DFT results

DD-PBE0 on HSE06 geometries predicts that Si_Hf-Sr_Hf in monoclinic HfO2 (P21/c, no. 14) (charge -1, spin 1/2, about C1 symmetry, nucleus: Hf with 7 O at 2.05 to 2.23 Å, 2.16 Å from the atom with the most spin) (remark: this charge is never the stable one; the isotropic part lacks core polarization) has a ¹⁷⁷Hf Fermi contact hyperfine interaction of -9.42 MHz and a ¹⁷⁷Hf anisotropic hyperfine parameter b (A∥ = a + 2b) of -0.48 MHz.